According to DFT-PBEsol, Ga3AlN3P in P3m1 (+4.5% shear strain between [11-20] and [1-100]) has a density of states within about 0.4 eV of the Fermi energy of 0.065 states/eV per atom, an E_strain of 6.487 meV/atom and a shear component of the stress tensor of 3.656 GPa.

At the DFT-PBEsol level, trigonal NaLiMg2Pd2H6 in #164 shows a density of states within about 0.4 eV of the Fermi energy of 0.133 states/eV per atom.